Calculated properties

Compound; Symmetry; System; Theory; Remark; S (300 K, doping 1e+18 cm⁻³) [μV/K]; S (300 K, doping 1e+19 cm⁻³) [μV/K]; S (300 K, doping 1e+20 cm⁻³) [μV/K]; S (300 K, doping 1e+21 cm⁻³) [μV/K]
barium zinc tungstate; Fm-3m; conduction-band electrons; r2SCAN+SOC; -; -667; -469; -275; -107
SrAlSiN3; P21; conduction-band electrons; r2SCAN+SOC; -; -569; -375; -209; -91
Nd2HgO4; C2/m; holes; r2SCAN+SOC; -; 753; 554; 356; 161
alpha-lanthanum metaborate; -; conduction-band electrons; r2SCAN+SOC; The electrons are so heavy that they may hop rather than move in bands, which the calculation assumes; -856; -658; -460; -261